First-principles data

At the r2SCAN level, Ti$_{5}$AlPb$_{2}$ (I4/mcm) shows a d ln μ/d ln V of the magnetic moment μ of 2.35 and a bulk modulus B of 105 GPa.
According to r2SCAN+U, Sr2YMoO6 (P21/c) has a d ln μ/d ln V of the magnetic moment μ of 0.58 and a bulk modulus B of 145 GPa.